Computed values

[TASK] C on Si's site near the interface of SiO2 on the polar faces of 4H-SiC, 3.2 Å into the 4H-SiC from interface 1, the Si face, (0001), of 4H-SiC against SiO2, at a site bonded to 4 C (remark: one site in one model; shallow levels aren't counted): stable charge state at the VBM of 4H-SiC = 0.00 e, stable charge state for EF at the 4H-SiC conduction band minimum = -1 e